DFT results

According to r2SCAN+U, Fe₁₆Ti₇O₃₂ (P4̄) has a calculated band gap of 1.1 eV.

At the r2SCANh level, Zn2W3O8 (R3m) shows a calculated band gap of 2.2 eV.

At the DFT (r2SCAN) level, ZnCr5N4 (Cmcm) shows a net moment of 0.0 μB per atom.

According to DFT (r2SCAN), ScNb3Fe8 (P3m1) has a largest atomic moment of 2.63 μB, a magnetisation of 1.13 T, a size of the spin polarisation at Fermi level of 33 % and a lead of parallel spins over the best other order of 7 meV per magnetic atom.

At the DFT (r2SCAN) level, Ga₄Si (I4̄) shows a net moment of 0.0 μB per atom.

At the r2SCAN+U level, ZnMn₂O₄ (I4₁/amd) shows a largest atomic moment of 3.33 μB, a magnetisation of 0.00 T and a lead of parallel spins over the best other order of -44 meV per magnetic atom.

At the r2SCAN+rVV10 level, a KYP₂O₇(001) slab (P2₁/c) shows a surface energy of 0.6 J/m².

At the DFT (r2SCAN) level, an AlVO₃(21̄1̄3) slab (R3̄) shows a surface energy of 1.8 J/m².

According to r2SCAN+rVV10, GaNbTe₃ (C2) has a volume of 29 Å³ per atom.

According to r2SCAN+rVV10, In₂GeSe₂ (R3m) has a density of 5.25 g/cm³, an energy above competing phases of 154 meV/atom and a cohesive energy of 3.32 eV/atom.

At the r2SCAN+rVV10 level, HfSbPS₆ (P2₁/c) shows a volume of 26 Å³ per atom.

At the r2SCAN+rVV10 level, a CuFe₂SnC₂O₄F₁₂(001) slab (C2/c) (remark: may be polar) shows a surface energy of 0.6 J/m².

According to DFT (r2SCAN), HfNbFe₄Sn₂ (P4/mmm) has a calculated band gap of 0.0 eV.

According to r2SCAN+rVV10, FeAuTe2 (I-42d) has a bulk modulus of 59 GPa.

At the r2SCAN+rVV10 level, Au6AlP3 (P-1) shows an energy of formation of -0.1 eV per atom.

According to DFT (r2SCAN), LaGaO2 (P21) has a density of 5.91 g/cm³, an energy above competing phases of 84 meV/atom, a cohesive energy of 5.81 eV/atom and a states at Fermi level of 0.07 per eV per atom.

According to r2SCAN+U, Y₄Co₃IO₁₄ (R3̄m) has a density of 5.71 g/cm³ and an energy above competing phases of 74 meV/atom.

According to r2SCAN+rVV10, CuPtSe₂ (P3̄m1) has a volume of 18 Å³ per atom.

At the r2SCAN+U level, Cu₃FeGa₂Rh₂O₉ (P6̄m2) shows a gain of a spin spiral over the lowest collinear order of 22.5 meV per magnetic atom, a twist of the spin spiral of 774 ° per nm, a period of the spin spiral of 5 Å and an angle from collinear of the spiral's nearest spins that turn of 60 °.

According to hybrid DFT (HSE06), Ni₃CoO₄ (I4/mmm) has a volume of 9 Å³ per atom.

At the r2SCAN+rVV10 level, Tl2HgSnTe4 (I-42m) shows a calculated band gap of 0.2 eV.

According to DFT (r2SCAN), VO₂F (P3₁) has a volume of 12 Å³ per atom.

According to DFT (r2SCAN), MgNpTiO6 (P42nm) has a calculated least direct gap of 1.98 eV.

According to r2SCAN+U, LiMn2Ti2VO8 (P43212) has a calculated band gap of 1.5 eV.